Formula  Case  Theory  Remark  Result
substitutional nitrogen impurity (N_O) in an amorphous oxide of Ga and Zn in the atomic ratio 5:1  at an O site originally bonded to Ga at 1.79 Å, Ga at 1.88 Å, Ga at 1.91 Å  DD-PBE0  a learned potential made the glass; not checked against measurements, and a related check on crystals missed; one site in one model  incorporation energy of ½N₂ into the O vacancy (initial charge 0, final charge -1, Fermi energy at the CBM, negative if exothermic) -0.92 eV
Cl on O's site in amorphous InGaZnO4 (cooled at 3 K/ps)  mean over sites  HSE06 (relaxed in HSE06)  a learned potential made the glass; not checked against measurements  incorporation energy of ½Cl₂ into the O vacancy (initial charge 0, final charge +1, Fermi energy at the CBM, negative if exothermic) -1.59 eV; incorporation energy of ½Cl₂ into the O vacancy (initial charge +2, final charge +1, Fermi energy at the CBM, negative if exothermic) -1.73 eV
F occupying the oxygen site in amorphous 2:1:1 In-Ga-Zn oxide  at an O site originally bonded to Zn at 1.97 Å, In at 2.16 Å, In at 2.18 Å, In at 2.26 Å  HSE06 (relaxed in HSE06)  a learned potential made the glass; not checked against measurements; one site in one model  incorporation energy of ½F₂ into the O vacancy (initial charge 0, final charge +1, Fermi energy at the CBM, negative if exothermic) -4.75 eV; incorporation energy of ½F₂ into the O vacancy (initial charge +2, final charge +1, Fermi energy at the CBM, negative if exothermic) -4.58 eV
N occupying the oxygen site in amorphous 2:1:3 In-Ga-Zn oxide  at an O site originally bonded to In at 2.05 Å, Zn at 2.16 Å, In at 2.28 Å, In at 2.29 Å  HSE06 (relaxed in HSE06)  a learned potential made the glass; not checked against measurements, and a related check on crystals missed; one site in one model  incorporation energy of ½N₂ into the O vacancy (initial charge 0, final charge -1, Fermi energy at the CBM, negative if exothermic) 1.20 eV; incorporation energy of ½N₂ into the O vacancy (initial charge +2, final charge -1, Fermi energy at the CBM, negative if exothermic) 1.76 eV
N occupying the oxygen site in amorphous 1:1:2 In-Ga-Zn oxide  at an O site originally bonded to Ga at 1.90 Å, Zn at 2.08 Å, In at 2.09 Å, Zn at 2.25 Å  HSE06 (relaxed in HSE06)  a learned potential made the glass; not checked against measurements, and a related check on crystals missed; one site in one model  incorporation energy of ½N₂ into the O vacancy (initial charge 0, final charge -1, Fermi energy at the CBM, negative if exothermic) 0.04 eV; incorporation energy of ½N₂ into the O vacancy (initial charge +2, final charge -1, Fermi energy at the CBM, negative if exothermic) -0.23 eV
substitutional nitrogen impurity (N_O) in an amorphous oxide of In and Zn in the atomic ratio 2:1  at an O site originally bonded to Zn at 1.87 Å, In at 2.04 Å, Zn at 2.05 Å  r2SCAN meta-GGA  a learned potential made the glass; not checked against measurements, and a related check on crystals missed; one site in one model; in a larger cell the conduction band may take its electrons  incorporation energy of ½N₂ into the O vacancy (initial charge 0, final charge -1, Fermi energy at the CBM, negative if exothermic) 1.69 eV; incorporation energy of ½N₂ into the O vacancy (initial charge +2, final charge -1, Fermi energy at the CBM, negative if exothermic) 1.32 eV
N occupying the oxygen site in amorphous 5:1:3 In-Ga-Zn oxide  at an O site originally bonded to Zn at 2.10 Å, In at 2.10 Å, In at 2.12 Å, In at 2.33 Å  HSE06 (relaxed in HSE06)  a learned potential made the glass; not checked against measurements, and a related check on crystals missed; one site in one model  incorporation energy of ½N₂ into the O vacancy (initial charge 0, final charge -1, Fermi energy at the CBM, negative if exothermic) 0.80 eV; incorporation energy of ½N₂ into the O vacancy (initial charge +2, final charge -1, Fermi energy at the CBM, negative if exothermic) 1.22 eV
F occupying the oxygen site in amorphous 1:3:6 In-Ga-Zn oxide  at an O site originally bonded to Ga at 1.82 Å, Ga at 1.83 Å, Zn at 1.98 Å  DD-PBE0  a learned potential made the glass; not checked against measurements; one site in one model  incorporation energy of ½F₂ into the O vacancy (initial charge 0, final charge +1, Fermi energy at the CBM, negative if exothermic) -3.20 eV; incorporation energy of ½F₂ into the O vacancy (initial charge +2, final charge +1, Fermi energy at the CBM, negative if exothermic) -5.53 eV
N occupying the oxygen site in amorphous 1:4:1 In-Ga-Zn oxide  at an O site originally bonded to Ga at 1.82 Å, Ga at 2.03 Å, Ga at 2.18 Å, In at 2.34 Å  DD-PBE0  a learned potential made the glass; not checked against measurements, and a related check on crystals missed; one site in one model  incorporation energy of ½N₂ into the O vacancy (initial charge 0, final charge -1, Fermi energy at the CBM, negative if exothermic) -1.20 eV; incorporation energy of ½N₂ into the O vacancy (initial charge +2, final charge -1, Fermi energy at the CBM, negative if exothermic) -2.75 eV
substitutional fluorine impurity (F_O) in an amorphous oxide of Ga and Zn in the atomic ratio 1:1  at an O site originally bonded to Ga at 1.79 Å, Zn at 1.90 Å, Zn at 1.95 Å  HSE06 (relaxed in HSE06)  a learned potential made the glass; not checked against measurements; one site in one model  incorporation energy of ½F₂ into the O vacancy (initial charge 0, final charge +1, Fermi energy at the CBM, negative if exothermic) -3.75 eV; incorporation energy of ½F₂ into the O vacancy (initial charge +2, final charge +1, Fermi energy at the CBM, negative if exothermic) -5.59 eV
substitutional nitrogen impurity (N_O) in an amorphous oxide of In and Ga in the atomic ratio 1:1  at an O site originally bonded to Ga at 1.83 Å, In at 2.09 Å, In at 2.10 Å  HISS  a learned potential made the glass; not checked against measurements, and a related check on crystals missed; one site in one model  incorporation energy of ½N₂ into the O vacancy (initial charge 0, final charge -1, Fermi energy at the CBM, negative if exothermic) -0.34 eV; incorporation energy of ½N₂ into the O vacancy (initial charge +2, final charge -1, Fermi energy at the CBM, negative if exothermic) -0.39 eV
N_O defect in amorphous Ga₂O₃  at an O site originally bonded to Ga at 1.82 Å, Ga at 1.91 Å, Ga at 1.95 Å  DD-PBE0  a learned potential made the glass; not checked against measurements, and a related check on crystals missed; one site in one model  incorporation energy of ½N₂ into the O vacancy (initial charge 0, final charge -1, Fermi energy at the CBM, negative if exothermic) -0.85 eV; incorporation energy of ½N₂ into the O vacancy (initial charge +2, final charge -1, Fermi energy at the CBM, negative if exothermic) -2.93 eV
Cl occupying the oxygen site in amorphous 2:3:1 In-Ga-Zn oxide  at an O site originally bonded to Ga at 1.84 Å, Ga at 1.87 Å, In at 2.07 Å  HISS  a learned potential made the glass; not checked against measurements; one site in one model  incorporation energy of ½Cl₂ into the O vacancy (initial charge 0, final charge +1, Fermi energy at the CBM, negative if exothermic) -0.96 eV; incorporation energy of ½Cl₂ into the O vacancy (initial charge +2, final charge +1, Fermi energy at the CBM, negative if exothermic) -3.49 eV
N on O's site in amorphous In-Ga-Zn oxide (In:Ga:Zn = 3:1:2)  at an O site originally bonded to In at 2.07 Å, In at 2.13 Å, In at 2.15 Å  HSE06 (relaxed in HSE06)  a learned potential made the glass; not checked against measurements, and a related check on crystals missed; one site in one model  incorporation energy of ½N₂ into the O vacancy (initial charge 0, final charge -1, Fermi energy at the CBM, negative if exothermic) 1.49 eV; incorporation energy of ½N₂ into the O vacancy (initial charge +2, final charge -1, Fermi energy at the CBM, negative if exothermic) 2.45 eV
substitutional fluorine impurity (F_O) in an amorphous oxide of In and Zn in the atomic ratio 1:1  at an O site originally bonded to Zn at 1.95 Å, In at 2.07 Å, Zn at 2.08 Å, In at 2.14 Å  HSE06 (relaxed in HSE06)  a learned potential made the glass; not checked against measurements; one site in one model  incorporation energy of ½F₂ into the O vacancy (initial charge 0, final charge +1, Fermi energy at the CBM, negative if exothermic) -4.38 eV; incorporation energy of ½F₂ into the O vacancy (initial charge +2, final charge +1, Fermi energy at the CBM, negative if exothermic) -4.56 eV
substitutional fluorine impurity (F_O) in an amorphous oxide of In and Ga in the atomic ratio 1:5  mean over sites  HSE06 (relaxed in HSE06)  a learned potential made the glass; not checked against measurements  incorporation energy of ½F₂ into the O vacancy (initial charge 0, final charge +1, Fermi energy at the CBM, negative if exothermic) -4.03 eV; incorporation energy of ½F₂ into the O vacancy (initial charge +2, final charge +1, Fermi energy at the CBM, negative if exothermic) -5.02 eV
substitutional nitrogen impurity (N_O) in an amorphous oxide of In and Zn in the atomic ratio 1:5  at an O site originally bonded to Zn at 2.02 Å, Zn at 2.04 Å, Zn at 2.05 Å, In at 2.30 Å  HSE06 hybrid DFT  a learned potential made the glass; not checked against measurements, and a related check on crystals missed; one site in one model  incorporation energy of ½N₂ into the O vacancy (initial charge 0, final charge -1, Fermi energy at the CBM, negative if exothermic) 0.08 eV; incorporation energy of ½N₂ into the O vacancy (initial charge +2, final charge -1, Fermi energy at the CBM, negative if exothermic) 0.26 eV
Cl occupying the oxygen site in amorphous 3:2:1 In-Ga-Zn oxide  at an O site originally bonded to Ga at 1.88 Å, Ga at 1.89 Å, In at 2.25 Å, In at 2.29 Å  r2SCAN meta-GGA  a learned potential made the glass; not checked against measurements; one site in one model  incorporation energy of ½Cl₂ into the O vacancy (initial charge 0, final charge +1, Fermi energy at the CBM, negative if exothermic) -1.30 eV; incorporation energy of ½Cl₂ into the O vacancy (initial charge +2, final charge +1, Fermi energy at the CBM, negative if exothermic) -1.38 eV
substitutional nitrogen impurity (N_O) in an amorphous oxide of In and Ga in the atomic ratio 1:2  at an O site originally bonded to Ga at 1.84 Å, In at 2.11 Å, In at 2.19 Å  HSE06 hybrid DFT  a learned potential made the glass; not checked against measurements, and a related check on crystals missed; one site in one model  incorporation energy of ½N₂ into the O vacancy (initial charge 0, final charge -1, Fermi energy at the CBM, negative if exothermic) 0.02 eV; incorporation energy of ½N₂ into the O vacancy (initial charge +2, final charge -1, Fermi energy at the CBM, negative if exothermic) -1.45 eV
substitutional fluorine impurity (F_O) in an amorphous oxide of In and Ga in the atomic ratio 2:1  at an O site originally bonded to Ga at 1.81 Å, In at 2.14 Å, In at 2.28 Å  r2SCAN meta-GGA  a learned potential made the glass; not checked against measurements; one site in one model  incorporation energy of ½F₂ into the O vacancy (initial charge 0, final charge +1, Fermi energy at the CBM, negative if exothermic) -5.11 eV; incorporation energy of ½F₂ into the O vacancy (initial charge +2, final charge +1, Fermi energy at the CBM, negative if exothermic) -3.94 eV
N occupying the oxygen site in amorphous 4:1:1 In-Ga-Zn oxide  at an O site originally bonded to In at 2.12 Å, In at 2.15 Å, In at 2.17 Å, In at 2.20 Å  r2SCAN meta-GGA  a learned potential made the glass; not checked against measurements, and a related check on crystals missed; one site in one model  incorporation energy of ½N₂ into the O vacancy (initial charge 0, final charge -1, Fermi energy at the CBM, negative if exothermic) 0.84 eV; incorporation energy of ½N₂ into the O vacancy (initial charge +2, final charge -1, Fermi energy at the CBM, negative if exothermic) 2.33 eV
Cl on O's site in amorphous In-Ga-Zn oxide (In:Ga:Zn = 10:1:1)  at an O site originally bonded to In at 2.01 Å, In at 2.12 Å, In at 2.14 Å  HSE06 hybrid DFT  a learned potential made the glass; not checked against measurements; one site in one model  incorporation energy of ½Cl₂ into the O vacancy (initial charge 0, final charge +1, Fermi energy at the CBM, negative if exothermic) -1.41 eV; incorporation energy of ½Cl₂ into the O vacancy (initial charge +2, final charge +1, Fermi energy at the CBM, negative if exothermic) -1.69 eV
substitutional fluorine impurity (F_O) in an amorphous oxide of Ga and Zn in the atomic ratio 1:2  at an O site originally bonded to Zn at 1.90 Å, Zn at 1.92 Å, Zn at 1.95 Å, Zn at 2.04 Å  HSE06 hybrid DFT  a learned potential made the glass; not checked against measurements; one site in one model  incorporation energy of ½F₂ into the O vacancy (initial charge 0, final charge +1, Fermi energy at the CBM, negative if exothermic) -3.82 eV; incorporation energy of ½F₂ into the O vacancy (initial charge +2, final charge +1, Fermi energy at the CBM, negative if exothermic) -4.61 eV
N on O's site in amorphous In-Ga-Zn oxide (In:Ga:Zn = 1:3:2)  at an O site originally bonded to Ga at 1.84 Å, Zn at 1.88 Å, In at 2.22 Å  HSE06 hybrid DFT  a learned potential made the glass; not checked against measurements, and a related check on crystals missed; one site in one model  incorporation energy of ½N₂ into the O vacancy (initial charge 0, final charge -1, Fermi energy at the CBM, negative if exothermic) -0.56 eV; incorporation energy of ½N₂ into the O vacancy (initial charge +2, final charge -1, Fermi energy at the CBM, negative if exothermic) -1.40 eV
F on O's site in amorphous In-Ga-Zn oxide (In:Ga:Zn = 4:2:3)  at an O site originally bonded to Ga at 1.89 Å, Ga at 1.92 Å, In at 2.29 Å, In at 2.30 Å  r2SCAN meta-GGA  a learned potential made the glass; not checked against measurements; one site in one model  incorporation energy of ½F₂ into the O vacancy (initial charge 0, final charge +1, Fermi energy at the CBM, negative if exothermic) -5.12 eV; incorporation energy of ½F₂ into the O vacancy (initial charge +2, final charge +1, Fermi energy at the CBM, negative if exothermic) -3.97 eV
F occupying the oxygen site in amorphous 5:1:6 In-Ga-Zn oxide  at an O site originally bonded to Ga at 1.90 Å, Zn at 1.97 Å, In at 2.11 Å, Zn at 2.12 Å  HSE06 (relaxed in HSE06)  a learned potential made the glass; not checked against measurements; one site in one model  incorporation energy of ½F₂ into the O vacancy (initial charge 0, final charge +1, Fermi energy at the CBM, negative if exothermic) -4.71 eV
N occupying the oxygen site in amorphous 3:1:1 In-Ga-Zn oxide  at an O site originally bonded to In at 2.09 Å, In at 2.12 Å, In at 2.15 Å  DD-PBE0  a learned potential made the glass; not checked against measurements, and a related check on crystals missed; one site in one model  incorporation energy of ½N₂ into the O vacancy (initial charge +2, final charge -1, Fermi energy at the CBM, negative if exothermic) 0.91 eV
Cl on O's site in amorphous In-Ga oxide (In:Ga = 3:1)  at an O site originally bonded to In at 2.06 Å, In at 2.07 Å, In at 2.10 Å  DD-PBE0  a learned potential made the glass; not checked against measurements; one site in one model  incorporation energy of ½Cl₂ into the O vacancy (initial charge 0, final charge +1, Fermi energy at the CBM, negative if exothermic) -1.57 eV; incorporation energy of ½Cl₂ into the O vacancy (initial charge +2, final charge +1, Fermi energy at the CBM, negative if exothermic) -1.54 eV
F_O defect in amorphous In₂O₃  at an O site originally bonded to In at 2.07 Å, In at 2.08 Å, In at 2.14 Å  DD-PBE0  a learned potential made the glass; not checked against measurements; one site in one model  incorporation energy of ½F₂ into the O vacancy (initial charge 0, final charge +1, Fermi energy at the CBM, negative if exothermic) -4.82 eV; incorporation energy of ½F₂ into the O vacancy (initial charge +2, final charge +1, Fermi energy at the CBM, negative if exothermic) -4.29 eV
F on O's site in amorphous In-Zn oxide (In:Zn = 1:2)  at an O site originally bonded to Zn at 1.88 Å, Zn at 1.92 Å, Zn at 1.94 Å, Zn at 2.12 Å  HSE06 hybrid DFT  a learned potential made the glass; not checked against measurements; one site in one model  incorporation energy of ½F₂ into the O vacancy (initial charge 0, final charge +1, Fermi energy at the CBM, negative if exothermic) -4.66 eV; incorporation energy of ½F₂ into the O vacancy (initial charge +2, final charge +1, Fermi energy at the CBM, negative if exothermic) -3.87 eV
substitutional chlorine impurity (Cl_O) in an amorphous oxide of Ga and Zn in the atomic ratio 2:1  at an O site originally bonded to Ga at 1.85 Å, Ga at 2.03 Å, Zn at 2.12 Å, Zn at 2.15 Å  DD-PBE0  a learned potential made the glass; not checked against measurements; one site in one model  incorporation energy of ½Cl₂ into the O vacancy (initial charge 0, final charge +1, Fermi energy at the CBM, negative if exothermic) -1.30 eV; incorporation energy of ½Cl₂ into the O vacancy (initial charge +2, final charge +1, Fermi energy at the CBM, negative if exothermic) -3.03 eV
F occupying the oxygen site in amorphous 1:2:1 In-Ga-Zn oxide  at an O site originally bonded to Ga at 1.84 Å, Ga at 1.93 Å, In at 2.10 Å, Zn at 2.30 Å  r2SCAN meta-GGA  a learned potential made the glass; not checked against measurements; one site in one model  incorporation energy of ½F₂ into the O vacancy (initial charge 0, final charge +1, Fermi energy at the CBM, negative if exothermic) -4.09 eV; incorporation energy of ½F₂ into the O vacancy (initial charge +2, final charge +1, Fermi energy at the CBM, negative if exothermic) -4.32 eV